Simulation summary

crystal  method  remark  density of the dielectric [g/cm3]  ε∞ of the gate dielectric
amorphous LuScO3 on GaN  r2SCAN meta-GGA  a learned potential made the glass  6.687  3.923
Hf0.9Sc0.1O1.95–AlGaAs2 interface  r2SCAN meta-GGA  a learned potential made the glass; this method failed its lab check  8.464  4.087
B2O3–Si interface  r2SCAN meta-GGA  a learned potential made the glass; this method failed its lab check  1.553  1.930
Ga0.9Zn0.1O1.45–Si interface  r2SCAN meta-GGA  a learned potential made the glass; this method failed its lab check  5.151  3.522
amorphous Be0.9Ta0.1O1.15 on 4H-SiC  r2SCAN meta-GGA  a learned potential made the glass  3.416  2.841
Zr0.9Be0.1O1.9–GaN interface  r2SCAN meta-GGA  a learned potential made the glass  5.155  4.411
amorphous P0.7Ga0.3O2.2 on GaN  r2SCAN meta-GGA  a learned potential made the glass  2.578  2.176
Tm0.7B0.3O1.5–4H-SiC interface  r2SCAN meta-GGA  a learned potential made the glass  7.548  3.372
amorphous La0.7B0.3O1.5 on Si  r2SCAN meta-GGA  a learned potential made the glass; this method failed its lab check  5.440  3.713
Al2Ti2O7–4H-SiC interface  r2SCAN meta-GGA  a learned potential made the glass  3.139  3.646
Hf0.9Sc0.1O1.95–GaN interface  r2SCAN meta-GGA  a learned potential made the glass  8.464  4.087
amorphous Zr1O1.71N0.19 on SiGe3  r2SCAN meta-GGA  a learned potential made the glass; this method failed its lab check  5.186  4.748
amorphous Hf0.9Ca0.1O1.16N0.5 on 4H-SiC  r2SCAN meta-GGA  a learned potential made the glass  8.996  4.943
Hf0.6La0.4O1.8–Si interface  r2SCAN meta-GGA  a learned potential made the glass; this method failed its lab check  7.774  4.109
Si0.2Hf0.8O2–GaAs interface  r2SCAN meta-GGA  a learned potential made the glass; this method failed its lab check  7.285  3.510
SiN1.04O0.44–Si interface  r2SCAN meta-GGA  a learned potential made the glass; this method failed its lab check  2.609  3.225